{"compound": "cubic Cd3SnTe4 (cadmium tin telluride)", "space_group": "No. 221", "system": "shear strain of +1.5% between the [110] and [001] directions", "method": "DFT (LDA)", "calculated band gap [eV]": 0.00}
{"compound": "trigonal ordered SnS1.2Te0.8", "space_group": "No. 156", "system": "-0.8% isotropic strain within the (0001) plane", "method": "HSE06+D3(BJ)", "calculated band gap [eV]": 0.00}
{"compound": "tetragonal YWO4 (yttrium tungsten oxide)", "space_group": "No. 88", "system": "P = 9 GPa", "method": "rMS-RPBEl", "calculated band gap [eV]": 0.00}
{"compound": "Sc5AgS8", "space_group": "F-43m", "system": "+0.5% biaxial strain in the (111) plane", "method": "SCAN+rVV10", "calculated band gap [eV]": 1.72}
{"compound": "triclinic Ag2CuPO4", "space_group": "No. 1", "system": "uniaxial strain ε = -0.8% along [001]", "method": "DFT-HSE06", "calculated band gap [eV]": 1.63}
{"compound": "tetragonal intermetallic CoPd4Ni2Fe", "space_group": "No. 99", "method": "DFT-HSE06", "calculated band gap [eV]": 0.00}
{"compound": "GdNiMg4Ge2", "space_group": "R-3m", "system": "on the lattice of GdNiAl4Ge2", "method": "DFT-PBEsol", "calculated band gap [eV]": 0.00}
{"compound": "rhombohedral MgBi2Te4 (magnesium bismuth telluride)", "space_group": "No. 166", "method": "HSE06+D3(BJ)", "calculated band gap [eV]": 1.17}
{"compound": "NaCl-type scandium monoselenide", "system": "-1.5% isotropic strain within the (111) plane", "method": "rSCAN", "calculated band gap [eV]": 0.00}
{"compound": "SrPdBr6", "space_group": "R-3", "system": "-1% uniaxial strain along [1-100]", "method": "DD-r2SCANH", "calculated band gap [eV]": 2.05}
{"compound": "triclinic AgCdInSe3 (silver cadmium indium selenide)", "space_group": "No. 1", "system": "Cm-type order, 71% pairs of dissimilar atoms", "method": "TM", "calculated band gap [eV]": 0.00}
{"compound": "ZrAlGe", "space_group": "Cmcm", "method": "MS2", "calculated band gap [eV]": 0.00}
{"compound": "rhombohedral intermetallic Ba2PtNi3", "space_group": "No. 166", "system": "uniaxial strain ε = +2% along [0001]", "method": "DFT-HSE06", "calculated band gap [eV]": 0.00}
{"compound": "monoclinic intermetallic NaGaBi", "space_group": "No. 12", "method": "DFT (LDA)", "calculated band gap [eV]": 0.00}
{"compound": "orthorhombic Tl2CrFCl3", "space_group": "No. 71", "method": "DFT-HSE06", "calculated band gap [eV]": 1.53}
{"compound": "hexagonal Mn3S2Te", "space_group": "No. 186", "system": "same cell size and shape as Mg3S2Te", "method": "DFT-HSE06", "calculated band gap [eV]": 1.10}
{"compound": "trigonal intermetallic AgAuCu3In", "space_group": "No. 164", "system": "P-3m1-type order, 0% pairs of dissimilar atoms", "method": "AM05", "calculated band gap [eV]": 0.00}
{"compound": "Hf2IrPdSi2", "space_group": "Pmn21", "method": "DFT-HSE06", "calculated band gap [eV]": 0.00}
{"compound": "CdGa4Sb4S", "space_group": "R3m", "method": "DFT-HSE06", "calculated band gap [eV]": 0.76}
{"compound": "monoclinic C10H8I2N2Ni", "space_group": "No. 15", "system": "same cell size and shape as C10H8I2N2Pt", "method": "DFT-PBEsol", "calculated band gap [eV]": 1.08}
{"compound": "N-Nb2O5", "space_group": "C2/m", "system": "+1.5% biaxial strain in the (100) plane", "method": "HISS", "calculated band gap [eV]": 3.62, "measured": "Nb2O5 (phase not stated): band gap 3.4 eV (n-type)"}
{"compound": "C10H4F2O2Te", "space_group": "Pnma", "method": "DSH", "calculated band gap [eV]": 5.27}
{"compound": "triclinic HfTi3CN2", "space_group": "No. 1", "system": "uniaxial strain ε = -1.6% along [100]", "method": "DFT-HSE06", "calculated band gap [eV]": 0.00}
{"compound": "orthorhombic Sn2BiAsSe5", "space_group": "No. 36", "system": "same cell size and shape as Sn2BiSbSe5", "method": "DFT-HSE06", "calculated band gap [eV]": 0.33}